First-principles data

Q: What does r²SCAN give for GaFe2RbCs2O6 in P21?
A: The ΔE_f is -1.85 eV/atom.

Task: estimate the r²SCAN result for Cr5Te8 in P-3m1.
Answer: ΔE_f -0.43 eV/atom

Task: estimate the r²SCAN result for NiAs-type FeSb in P63/mmc.
Answer: ΔE_f 0.09 eV/atom
In the lab, it shows a formation enthalpy of -10 kJ/mol (298 K).

Q: What does r2SCAN+U give for MoFe3O6 in Pna21?
A: The ΔE_f is -1.73 eV/atom.

Q: What does r²SCAN give for W2SiO6 in C2/m?
A: The ΔE_f is -2.35 eV/atom.

Q: What does r2SCAN+rVV10 give for HgGeBi2 in I-42d?
A: The ΔE_f is 0.22 eV/atom.

Task: estimate the r²SCAN result for Ti3Si in Cmcm.
Answer: ΔE_f -0.48 eV/atom

Task: estimate the r2SCAN+rVV10 result for In2PtSe5 in P-1.
Answer: ΔE_f -0.50 eV/atom

Q: What does r²SCAN give for FeHfSi3 in P-6m2?
A: The ΔE_f is -0.41 eV/atom.

Q: What does HSE give for Mn2TcO6 in P-31m?
A: The ΔE_f is -1.60 eV/atom.

Q: What does rev-vdW-DF2 give for V3Ga2S6 in R32?
A: The ΔE_f is -0.87 eV/atom.

Task: estimate the r2SCAN+rVV10 result for ordered Ge0.5Si0.5 in Pmma.
Answer: ΔE_f 0.01 eV/atom

Task: estimate the r²SCAN result for K2Ba2GaGe2 in P-3m1.
Answer: ΔE_f -0.40 eV/atom

Task: estimate the r2SCAN+rVV10 result for Fe2HfSe4 in P-1.
Answer: ΔE_f -0.86 eV/atom

Task: estimate the r²SCAN result for Rh4O3 in R32.
Answer: ΔE_f -0.56 eV/atom

Q: What does r²SCAN give for NiFe4Nb2Zr in R3m?
A: The ΔE_f is -0.08 eV/atom.

Task: estimate the r²SCAN result for TaTi2C2 in R-3m.
Answer: ΔE_f -0.81 eV/atom

Q: What does r2SCAN+rVV10 give for Al2MgSe4 in I-4?
A: The ΔE_f is -1.15 eV/atom.

Q: What does r2SCAN+rVV10 give for Co3In3P4 in P1 (no spin)?
A: The ΔE_f is -0.33 eV/atom.

Q: What does r2SCAN+rVV10 give for CuInGe2P4 in I-42m?
A: The ΔE_f is -0.15 eV/atom.

Task: estimate the r²SCAN result for ZrSc4N2 in R3m.
Answer: ΔE_f -1.24 eV/atom

Q: What does r²SCAN give for Ir3ThB2 in P6/mmm?
A: The ΔE_f is -0.75 eV/atom.

Q: What does r²SCAN give for InRhTiO5 in P-1?
A: The ΔE_f is -2.08 eV/atom.

Q: What does r²SCAN give for Ag4Rh2Sr9 in P-1?
A: The ΔE_f is -0.24 eV/atom.

Q: What does r2SCAN+rVV10 give for YPtTiTe5 in C2/m?
A: The ΔE_f is -0.92 eV/atom.

Task: estimate the r²SCAN result for Co2O5As in C2/c.
Answer: ΔE_f -1.26 eV/atom

Q: What does r2SCAN+U give for VRbF3 in Pm-3m?
A: The ΔE_f is -3.07 eV/atom.

Task: estimate the r²SCAN result for Al12Ni7Na9O36 in Amm2.
Answer: ΔE_f -2.23 eV/atom

Task: estimate the r2SCAN+U result for Ni2Ba3O5 in P2221.
Answer: ΔE_f -2.07 eV/atom

Q: What does r²SCAN give for TiCu2O4F2 in C2/c (non-spin-polarized)?
A: The ΔE_f is -1.75 eV/atom.

Q: What does r²SCAN give for Li4O in P21/m?
A: The ΔE_f is -1.17 eV/atom.

Task: estimate the LAK result for Na2K3SiP3 in Cmce.
Answer: ΔE_f -0.57 eV/atom